| Formula | System | Functional | Remark | Result |
|---|---|---|---|---|
| clean Si(001)-2×1 with its top two layers of Ge | reaction Ge2H6(g) → GeH3* + GeH3* (dissociative adsorption; the two halves go to facing atoms of two dimer rows) at whichever two nearby dimer atoms give the lowest path (bare Ge and bare Ge), 2.36 nm² slab cell | r²SCAN+rVV10 | not checked against measurements | E_ads before reaction (negative = bound) -0.62 eV; reaction energy with the separated reactants as the zero of energy, to the product -1.43 eV; energy change from the separated reactants to the product, at the best site located -1.95 eV |
| the aqueous cleavage of the Ge-O bond of Ge(OH)3-OGe(OH)3 (a cluster model of GeO2) by water (helped by NH3) | 3 further explicit waters, etchant at 1 mol/L, associative path | r²SCAN-D4/SMD//B3LYP-D4 | this method missed its lab check | largest free energy barrier at 25 °C measured from the reactants or any preceding minimum 28.0 kJ mol⁻¹; log10 of the Eyring rate constant per bond (s⁻¹) at 25 °C and 1 M etchant 7.9 |
| amorphous In-Ga-Zn oxide (In:Ga:Zn = 10:1:1) | Zn atom (bonded to 4 O at 1.98 to 2.15 Å), defect-free, quenched sample 1 | r²SCAN with semicore states | such values missed their lab check; a learned potential made the glass | C_Q (e²qQ/h) of ⁶⁷Zn 25.6 MHz |
| the reaction 4/3 AlH3(N(CH3)3)(g) + 1/2 [RuCl4]2(g) → Ru(s) + 4/3 AlCl3(g) + 4/3 N(CH3)3(g) + 2 H2(g) | - | r²SCAN+rVV10//rev-vdW-DF2 | this method missed its lab check, putting depositions too far uphill | ΔE_elec of reaction -5.35 eV; Gibbs reaction energy at 200 °C, all gases at 1 bar each -7.16 eV; Gibbs reaction energy at 300 °C, all gases at 1 bar each -7.51 eV; Gibbs reaction energy at 400 °C, all gases at 1 bar each -7.86 eV |
| amorphous oxide with a metal composition of In:Ga:Zn = 1:1:4 | O atom (bonded to 1 Ga and 2 Zn; to 1 Ga and 3 Zn without the defect; 3.63 Å from the defect) at interstitial H (charge -1; as a hydroxyl; nearest metals In at 2.4 Å, Zn at 2.5 Å, In at 2.6 Å, Zn at 2.6 Å and Ga at 3.5 Å) | DFT (r2SCAN) | such values missed their lab check; a learned potential made the glass; it may ionize in a larger cell; metals trap two of the electrons, and in HSE06 such forms are almost never as stable as charge +1 | oxygen-17 quadrupolar coupling C_Q -4.18 MHz; asymmetry η_Q of the quadrupole coupling tensor 0.62 |
| NiAl (CsCl prototype), Σ5 (210)[001] symmetric tilt grain boundary, interstitial O | one impurity atom per 0.73 nm² | DFT (r2SCAN) | not checked against measurements; the host has moments that may be an artifact | ΔW_sep per solute atom (Rice-Wang), solute at the most stable site of either fracture surface, negative for embrittlement -1.25 eV; ΔW_sep (solute at its lowest-energy fracture-surface site) -0.27 J/m2; ΔE_seg,surf vs interstitial site in bulk NiAl, most stable site on either fracture surface, negative if bound -3.47 eV |
| the gas-phase reaction SbCl2(NiPr2) → SbCl2 + NiPr2 | - | PBE0-D3(BJ) | - | initial-state Sb-N bond length for the ligand that is lost 1.980 Å; Σ(Wiberg-Mayer bond orders) to the leaving ligand 0.96; relaxed stretching force constant of the bond being broken 327 N/m; Bader charge of the leaving ligand in the reactant -0.44 e; ΔE_elec for dissociation into unrelaxed fragments 257 kJ mol⁻¹ |
| dissociative electron attachment to gas-phase GaH2Br yielding Br⁻ and GaH2 | - | CCSD(T)//ωB97X-D3(BJ) | not checked against measurements | thermochemical onset at 0 K 0.70 eV |